Simulation summary

MACE-MPA-0 (machine-learned potential) gives Zn$_3$STe$_2$ (No. 21) a lowest optical phonon at the zone centre (negative if imaginary) of 47.76 cm⁻¹.
SevenNet-0 (machine-learned potential) gives Ag$_2$RhO$_2$F (No. 164) (remark: doubtful: the cell is unstable against strain in DFT) an elastic constant C11 of 112.1 GPa, an elastic constant C12 of 94.95 GPa, an elastic constant C13 of 70.99 GPa, an elastic constant C33 of 95.22 GPa and an elastic constant C44 of -34.26 GPa.
PET-MAD-S 1.6 (machine-learned potential) predicts that Rh2In2Sn (P-3m1) has a formation energy of -0.48 eV per atom.
PBEsol gives tetragonal scheelite bismuth vanadate (No. 88) (remark: without LO-TO splitting) a highest zone-center phonon of 809 cm⁻¹. Experimentally, BiVO4 (C2/c) has a highest zone-centre phonon of 820 cm⁻¹ (powder, symmetric V-O stretching, Raman-active modes only, Raman spectroscopy).
SevenNet-0 (machine-learned potential) gives La$_2$Pt$_2$Hg (No. 71) (remark: doubtful: it relaxed to a cell whose proportions differ from the given one's by over 8%; without LO-TO splitting) a highest zone-center phonon of 131 cm⁻¹.
EAM (force field) predicts that Fe$_2$Co (No. 164) has a lowest optical phonon at the zone centre (negative if imaginary) of 144.8 cm⁻¹.
AM05 gives HfZr$_2$Co$_3$Zn$_3$In$_3$ (No. 44) (remark: doubtful: it includes the strain energy of another functional's geometry) a formation energy of -0.23 eV per atom.
rVV10 predicts that Mo$_2$O$_2$BrCl$_7$ (No. 1) has an electron effective mass of 1.70 electron masses.
r2SCAN gives ordered W$_{0.25}$Mo$_{0.75}$C (No. 187) a density of states within about 0.2 eV of the Fermi level of 0.196 states/eV per atom.
M06-SX gives wurtzite GaN (P63mc) (+3% shear strain between [0001] and [1-100]) a calculated band gap of 3.51 eV. As measured, unstrained GaN (P63mc) has a band gap of 3.39 eV (bulk).
GW (G0W0@r²SCAN) predicts that RbScO$_2$ (No. 194) (at 6 GPa) has a calculated band gap of 5.65 eV.
r2SCAN predicts that SrScPd2Al (I-4m2) has a resistivity from phonons at 300 K (in the basal plane) of 26.99 μΩ cm, a resistivity from phonons at 300 K (along c) of 32.56 μΩ cm, an electron-phonon coupling constant λ of 0.356 and an electrons' mean free path at 300 K of 6.011 nm.
r²SCAN+rVV10 predicts that zirconium germanate (No. 109) (remark: doubtful: it includes the strain energy of another functional's geometry) has a formation energy of -2.76 eV per atom.
r²SCAN+D3(BJ) gives CaZnOS (P63mc) (-1.5% uniaxial strain along [11-20]) (remark: without LO-TO splitting) a highest zone-center phonon of 632 cm⁻¹.
PBEsol gives LaAuPd$_2$ (No. 160) (remark: without LO-TO splitting) a highest zone-center phonon of 198 cm⁻¹.
PBEsol gives LiGdPtGe$_2$ (No. 119) (remark: without LO-TO splitting) a highest zone-center phonon of 416 cm⁻¹.
HSE06 predicts that CsKCd2SPo2 (Cm) has a lowest optical phonon at the zone centre (negative if imaginary) of 37.74 cm⁻¹.
HSE06 gives CoCuSn2 (I-4m2) (remark: doubtful) a volume of 18.3 Å³ per atom.
revTPSS gives Ga$_4$Te$_3$SSe$_2$ (No. 8) (remark: doubtful: it includes the strain energy of another functional's geometry) a formation energy of -0.42 eV per atom.
HSE06 predicts that Ba2GaTaO6 (Fm-3m) has an electron effective mass of 1.10 electron masses.
rVV10 gives Sn$_2$HfTe$_6$ (No. 12) a bulk modulus of 35 GPa.
HISS+SOC predicts that HfPtGa (P63/mmc) (remark: doubtful: it relaxed to a cell whose proportions differ from the given one's by over 8%) has a calculated band gap of 0.00 eV.
PBEsol+D3 predicts that Ag$_2$CdPbS$_2$Se$_2$ (No. 42) (remark: doubtful: it includes the strain energy of another functional's geometry) has a formation energy of -0.22 eV per atom.
r2SCAN gives TaNiGa (I4mm) a formation energy of -0.30 eV per atom.